Formula, Case, Functional, Remark, Log10 of the rate constant of the reaction from the adsorbed state in s⁻¹ (250 °C)
OH-terminated amorphous HfO2 (6.7 OH nm⁻²), "reaction O-H* + Hf(NMe2)4 → O-Hf(NMe2)3* + HNMe2 (Hf(NMe2)4 = tetrakis(dimethylamido)hafnium) at a full inhibitor layer of benzenethiol (bound by PhSH + OH* → C6H5S* + H2O; 4.2 per nm²), less one molecule per cell,, 1.19 nm² cell, gas at 10 Pa", transition-state theory on rev-vdW-DF2//r2SCAN+rVV10, "not checked against measurements; a surface atom is drawn up, over an unknown barrier; from a constrained structure, not a true saddle; one patch of a glass that a learned potential made; with estimated vibrations", -4.9
OH-terminated amorphous SiO2 (4.1 OH nm⁻²), "reaction [C2H3O2]* + TiCl4 → Cl* + [C2H3O2]TiCl3 at a full inhibitor layer of acetic acid (bound by AcOH + OH* → C2H3O2* + H2O; 3.4 per nm²), less one molecule per cell,, 1.45 nm² cell, gas at 10 Pa", transition-state theory on ωB97M-V//r2SCAN+rVV10, not checked against measurements; an unconfirmed saddle; one patch of a glass that a learned potential made; the slab has a lower form; with estimated vibrations, -0.8
"NH2/NH-terminated amorphous Si3N4 (4.3 NH2/nm², 4.3 NH/nm²)", "reaction [C2H3O2]* + Ru(dmpd)2 → dmpd* + [C2H3O2]Ru(dmpd) (Ru(dmpd)2 = bis(2,4-dimethylpentadienyl)ruthenium) at a full inhibitor layer of acetic acid (bound by AcOH + NH2* → C2H3O2* + NH3; 4.3 per nm²), 1.16 nm² cell, gas at 10 Pa", transition-state theory on rev-vdW-DF2//r2SCAN+rVV10, "not checked against measurements; from a constrained structure, not a true saddle; its edge-sharing tetrahedra may be unusually reactive; one patch of a glass that a learned potential made; the slab has a lower form; with estimated vibrations", -40.5
OH-terminated amorphous Al2O3 (7.2 OH nm⁻²), "reaction ethanedithiol → C2H5S2* + H* (by S-H scission; ethanedithiol = 1,2-ethanedithiol), 1.11 nm² cell, gas at 10 Pa", transition-state theory on optB88-vdW//r2SCAN+rVV10, r2SCAN+rVV10 missed its lab check on sticking probabilities; one patch of a glass that a learned potential made; the slab has a lower form; with estimated vibrations, 4.9
O-terminated TiN(111) with 1 ML O on the sites of the next N layer and H on 1/3 of the O atoms, "reaction O-H* + HfCpCl3 → O-HfCl3* + CpH (HfCpCl3 = trichloro(cyclopentadienyl)hafnium), 0.93 nm² cell, gas at 10 Pa", transition-state theory on rev-vdW-DF2//r2SCAN+rVV10, this method missed its lab check on sticking probabilities; with estimated vibrations, 4.0
amorphous TiO2 with 4.1 OH per nm², "reaction Hf(NMe2)4 → Hf(NMe2)3* + NMe2* (Hf(NMe2)4 = tetrakis(dimethylamido)hafnium), 1.46 nm² cell, gas at 10 Pa", transition-state theory on optB88-vdW//r2SCAN+rVV10, r2SCAN+rVV10 missed its lab check on sticking probabilities; one patch of a glass that a learned potential made; with estimated vibrations, 7.3
clean (110) surface of tungsten, "reaction HCOOH → O2CH* + H* (by O-H scission), 1.13 nm² cell, gas at 10 Pa", transition-state theory on rev-vdW-DF2//r2SCAN+rVV10, this method missed its lab check on sticking probabilities; with estimated vibrations, 8.1